| compound | symmetry | theory | remark | result |
|---|---|---|---|---|
| Ga2In3P3Sb2 | #160 | PET-OMat-S+D3(BJ) (machine-learned potential) | - | C44 17.94 GPa; Poisson's ratio (Voigt–Reuss–Hill average) 0.325; empirically predicted hardness H_V 3.195 GPa; v_L (polycrystal) 3.995 km s⁻¹; transverse elastic wave velocity in the polycrystal 2.036 km s⁻¹; Debye temperature (elastic) 227.3 K |
| RbK3Na2As2 | P3m1 | PET-OMat-S (machine-learned potential) | - | C44 8.75 GPa; Poisson's ratio (Voigt–Reuss–Hill average) 0.241; v_L (polycrystal) 3.256 km s⁻¹; transverse elastic wave velocity in the polycrystal 1.901 km s⁻¹; Debye temperature (elastic) 192.5 K |
| BaOsAsO6 | P312 | MACE-MPA-0 (machine-learned potential) | not the ground state | C44 30.77 GPa; Poisson's ratio (Voigt–Reuss–Hill average) 0.311; v_L (polycrystal) 4.707 km s⁻¹; transverse elastic wave velocity in the polycrystal 2.465 km s⁻¹; Debye temperature (elastic) 332.1 K |
| MgZr2Zn | P4/mmm | PET-MAD-S 1.6 (machine-learned potential) | - | C44 60.12 GPa; Poisson's ratio (Voigt–Reuss–Hill average) 0.335; v_L (polycrystal) 4.416 km s⁻¹; transverse elastic wave velocity in the polycrystal 2.201 km s⁻¹; Debye temperature (elastic) 270.3 K |
| AlInNi2Pd2Ti2 | #115 | PET-OMat-S (machine-learned potential) | - | C44 71.00 GPa; Poisson's ratio (Voigt–Reuss–Hill average) 0.381; v_L (polycrystal) 4.996 km s⁻¹; transverse elastic wave velocity in the polycrystal 2.191 km s⁻¹; Debye temperature (elastic) 299.5 K |
| Bi4In4CdS | #160 | PBEsol | - | C44 12.65 GPa; Poisson's ratio (Voigt–Reuss–Hill average) 0.334; v_L (polycrystal) 2.866 km s⁻¹; transverse elastic wave velocity in the polycrystal 1.430 km s⁻¹; Debye temperature (elastic) 145.6 K |
| Ti2WNi | P4/mmm | EAM (force field) | - | C44 97.13 GPa; Poisson's ratio (Voigt–Reuss–Hill average) 0.324; v_L (polycrystal) 5.259 km s⁻¹; transverse elastic wave velocity in the polycrystal 2.683 km s⁻¹; Debye temperature (elastic) 358.3 K |
| CsKCd2P2 | P-3m1 | PET-OMat-S (machine-learned potential) | - | C44 11.25 GPa; Poisson's ratio (Voigt–Reuss–Hill average) 0.235; v_L (polycrystal) 3.533 km s⁻¹; transverse elastic wave velocity in the polycrystal 2.079 km s⁻¹; Debye temperature (elastic) 217.7 K |